Simulation summary

Formula	Symmetry	System	Functional	Remark	First plasmon energy E_p (best-conducting or mean polarisation) [eV]
CaCuZn	Pnma	wavelength: 555, thickness: 10	PBEsol, for the best-conducting or the mean polarisation	-	11.31
Li4Pt3Bi3	Imm2	wavelength: 633, thickness: 10	r²SCAN, for the best-conducting or the mean polarisation	above a zero of ε1 at 2.58 eV that is too damped to count	13.90
CaGa4	I4/mmm	-	r²SCAN, for the best-conducting or the mean polarisation	-	13.44
KCu2S2	Imm2	wavelength: 633, thickness: 10	r²SCAN, for the best-conducting or the mean polarisation	-	2.09